Simulation summary

LDA run on periodic (110) heterostructure of alternating B1-phase MgO and BeO layers, 2 and 2 cation planes in turn, stress-free, space group P1, pseudocubic axes a ≤ b, single domain at 0 K and fixed strain (remark: not checked against measurements; the rock-salt cell is probably only metastable; r2SCAN+rVV10 misses the rise in permittivity seen in real (Be,Mg)O films) finished: smallest principal static dielectric constant εs,min = 7.38, middle eigenvalue of the static dielectric tensor = 8.62, highest principal value of the static permittivity tensor = 11.1
r²SCAN ΔSCF on r²SCAN+rVV10 geometries run on Ir(111) surface with a 1/4 ML (2×2) oxygen overlayer in fcc hollow sites, O atom (in C6H5CoO; bonded to C, and to Ir of the surface) of reacted CoCp(CO)2 (split into C6H5CoO (on Ir) and CO (on Ir)), areal coverage of 0.98 per square nanometer (remark: its lab check passed, but had no case like this; other products may be lower) finished: BE(O 1s) relative to the Fermi edge with single-line experimental calibration = 531.02 eV
rev-vdW-DF2 run on single Cu atom adsorbed on clean TiC(100) (remark: the same calculation in r2SCAN+rVV10 missed its lab check on metal adatoms) finished: E_ads (vs. isolated atom, negative = bound) = -2.365 eV
r²SCAN with a full core hole run on amorphous In-Ga-Zn oxide (In:Ga:Zn = 1:2:1), mean spectrum of 8 random O atoms, defect-free, quenched sample 1, 1 eV broadening, energy scale calibrated to ZnO's measured peak (remark: such values missed their lab check; a learned potential made the glass) finished: leading-edge position of the O K-edge XAS at σ_abs = 0.25 Mb = 532.09 eV, centre of gravity of the oxygen K-edge X-ray absorption spectrum over 528–548 eV = 538.47 eV, O K-edge absorption peak energy (single peak) = 535.4 eV
ωB97M-V//ωB97X-D3(BJ) run on gas-phase dissociation ZrCp(OH)2⁺ → Zr(OH)2 + Cp⁺ (remark: not checked against measurements; a ground state's spin is unsure) finished: E_diss at 0 K = 7.07 eV
scalar-relativistic r²SCAN run on O–Mg pair (neutral atoms, isolated), lowest-energy electronic solution found, vs. two non-interacting atoms (remark: not checked against measurements) finished: interaction energy at a separation of 0.3 Å = 1021.0 eV, interaction energy at a separation of 0.35 Å = 704.8 eV, interaction energy at a separation of 0.4 Å = 495.3 eV, interaction energy at a separation of 0.45 Å = 354.6 eV, interaction energy at a separation of 0.5 Å = 258.7 eV, interaction energy at a separation of 0.6 Å = 145.7 eV
transition-state theory on optB88-vdW//r²SCAN+rVV10 run on bare Cu(111), reaction [I]* + HfCp(NMe2)3 → NMe2* + [I]Hf(C5H5)(NMe2)2 (HfCp(NMe2)3 = (cyclopentadienyl)tris(dimethylamido)hafnium) at a full inhibitor layer of iodoethane (bound by EtI → C2H5* + I*; 2.7 per nm²), 1.48 nm² cell, gas at 10 Pa (remark: not checked against measurements; from a constrained structure, not a true saddle; with estimated vibrations) finished: log10 of net reaction events per site per second at 150 °C, disregarding competing reactions = -14.8, log10 of net reaction events per site per second at 250 °C, disregarding competing reactions = -12.5, log10 of net reaction events per site per second at 350 °C, disregarding competing reactions = -10.8
optB88-vdW//rev-vdW-DF2 run on the reaction CHCO* → CHC* + O* on Ru(10-11) (remark: not checked against measurements) finished: reaction energy relative to isolated adsorbed species, without coadsorbate interactions = -0.91 eV
ωB97M-V/SMD//B3LYP-D4 run on aqueous oxidation of the Si-Si bond of SiH2(OH)-Si(SiH3)(GeH3)2 (a cluster model of SiGe) by peracetic acid, stepwise oxidative pathway, 1 M etchant, 3 added explicit waters (remark: this method missed its lab check) finished: ΔG of the reactant complex vs. separated reactants (25 °C) = 24.4 kJ mol⁻¹, free energy of TS1 (Si–O formation with H transfer) relative to the isolated reactants at 25 °C = 79.2 kJ mol⁻¹, Gibbs free energy change for forming the intermediate adduct from the separated reactants at 25 °C = 69.5 kJ mol⁻¹, relative Gibbs energy of TS2 at 25 °C (forming Si–O, breaking Si–Si and O–O, separated reactants = 0) = 79.4 kJ mol⁻¹, relative Gibbs energy of the post-reaction complex (25 °C, separated reactants as zero) = -492.1 kJ mol⁻¹
B2GP-PLYP-D3(BJ)//ωB97X-D3(BJ) run on splitting of a free BF2Cl molecule into neutral BFCl and F fragments (remark: not checked against measurements) finished: bond cleavage energy at 0 K = 7.16 eV
B2GP-PLYP-D3(BJ)//ωB97X-D3(BJ) run on gas-phase ion-pair formation e⁻ + AlMe(iBu) → Al(iBu)⁺ + CH3⁻ + e⁻ (remark: not checked against measurements) finished: thermochemical threshold at 0 K = 9.09 eV
transition-state theory on optB88-vdW//r²SCAN+rVV10 run on bare W(110), reaction MoCl5 → MoCl5* (between the inhibitors) at a full inhibitor layer of C6H6 (bound by C6H6 → C6H5* + ½ H2; 2.7 per nm²), 1.48 nm² cell, gas at 10 Pa (remark: not checked against measurements; each molecule is taken to wait as the bound ion; from a constrained structure, not a true saddle; the adsorbed precursor is ionized, so this holds only at about one per cell; the inhibitors move aside, over an unknown barrier; the top may be a constrained point on the way into the layer; with estimated vibrations) finished: log10 of the forward rate constant from the adsorbed state (s⁻¹) at 400 °C = -0.7